triclinic ordered SrZn₀.₇₅Hg₀.₂₅As in P1 by LDA → theoretical E_g 0.27 eV
wurtzite BAs, external pressure of 12 GPa by HSE06 → theoretical E_g 1.68 eV [experiment: BAs (cubic, F-43m) at ambient pressure: band gap 1.81 eV]
tetragonal MoGaO₄F in P4/nmm by r2SCAN+D3(BJ)-ATM → theoretical E_g 3.42 eV
trigonal AlLa₃S₆ in P3m1 by SCAN0 → theoretical E_g 2.74 eV
rhombohedral ordered In₀.₂Al₀.₈As₀.₈Sb₀.₂ in R3m, at the lattice parameters of InAl₄P₄Sb by PBEsol → theoretical E_g 0.42 eV
tetragonal AuLi₅O₂Te in P4/mmm by HSE06 → theoretical E_g 1.92 eV
tetragonal AlAg₂BS₄ in I4̄, biaxially strained by +0.75% in the (001) plane by PBEsol → theoretical E_g 1.99 eV
CaMg3Se4 in Cm, at 3 GPa by evGW0@PBEsol → theoretical E_g 3.28 eV